Relaxed structures from a DFT study of C on S's site beside C on S's site in the same plane in free-standing monolayer 2H-WS2

They can include metastable forms and reference structures, such as a clean host or a free molecule. Learned potentials proposed many of the starting structures, and made any amorphous part.

A slab (C2S70W36, charge -2), relaxed in rev-vdW-DF2:
108
Lattice="19.0394 0 0 -9.5197 16.4886 0 0 0 19" pbc="T T F"
S 0.029 1.814 7.79
S -1.588 4.614 7.791
S 3.205 1.826 7.985
S 6.359 1.829 8.041
S 12.673 1.821 8.033
S 15.841 1.817 7.99
S 1.594 4.585 7.977
S 4.768 4.58 8.037
S 14.272 4.57 8.01
S -3.176 7.348 8.002
S 3.178 7.336 8.037
S 12.689 7.328 8.043
S 0.011 7.359 7.985
S -4.76 10.084 8.04
S -1.584 10.095 8.026
S 1.59 10.089 8.041
S -6.34 12.821 8.041
S -3.168 12.828 8.046
S 9.517 12.821 8.042
S -7.917 15.56 8.002
S -4.743 15.566 8.026
S 4.74 15.561 8.032
S 7.921 15.572 8.01
S 9.516 1.831 8.057
S 7.934 4.58 8.062
S 11.102 4.577 8.052
S 6.347 7.329 8.062
S 9.517 7.326 8.065
S 4.76 10.077 8.061
S 7.93 10.075 8.065
S 11.106 10.076 8.058
S 0.002 12.83 8.051
S 3.17 12.822 8.057
S 6.342 12.822 8.052
S -1.582 15.572 8.051
S 1.578 15.568 8.053
W 0.006 0.094 9.526
W 1.531 2.706 9.508
W -1.521 2.785 9.491
W -3.09 5.454 9.525
W -0.064 5.47 9.508
W 3.179 0.007 9.575
W 6.345 -0.001 9.618
W 9.518 -0.001 9.631
W 15.858 0.005 9.581
W 4.757 2.744 9.598
W 7.929 2.744 9.631
W 11.109 2.744 9.626
W 14.28 2.739 9.581
W 3.156 5.486 9.584
W 6.339 5.491 9.63
W 9.523 5.491 9.637
W 12.707 5.49 9.607
W -4.755 8.244 9.601
W -1.577 8.246 9.575
W 1.582 8.244 9.598
W 4.751 8.24 9.63
W 7.931 8.243 9.64
W 11.112 8.241 9.63
W -6.339 10.996 9.624
W -3.169 10.992 9.615
W -0.002 10.993 9.618
W 3.168 10.991 9.631
W 6.344 10.998 9.636
W 9.52 10.999 9.63
W -7.931 13.744 9.601
W -4.758 13.745 9.615
W -1.586 13.741 9.626
W 1.585 13.74 9.631
W 4.757 13.745 9.625
W 7.935 13.755 9.607
W 3.17 16.487 9.618
C -0.025 1.862 10.521
C -1.573 4.543 10.518
S 3.11 1.846 11.138
S 15.942 1.876 11.106
S 1.492 4.526 11.115
S 14.356 4.567 11.145
S -3.139 7.275 11.135
S -0.02 7.267 11.138
S -7.962 15.628 11.135
S 7.96 15.645 11.145
S 6.326 1.829 11.195
S 9.521 1.832 11.205
S 12.715 1.835 11.187
S 4.724 4.566 11.179
S 7.927 4.576 11.207
S 11.13 4.577 11.2
S 3.143 7.305 11.179
S 6.335 7.322 11.209
S 9.527 7.326 11.21
S 12.718 7.318 11.186
S -4.748 10.065 11.191
S -1.585 10.054 11.18
S 1.574 10.06 11.195
S 4.753 10.073 11.207
S 7.935 10.083 11.209
S 11.114 10.08 11.2
S -6.35 12.84 11.191
S -3.177 12.823 11.194
S -0.004 12.818 11.201
S 3.174 12.826 11.204
S 6.356 12.847 11.199
S 9.524 12.851 11.186
S -4.779 15.585 11.18
S -1.594 15.573 11.201
S 1.589 15.574 11.203
S 4.773 15.59 11.187
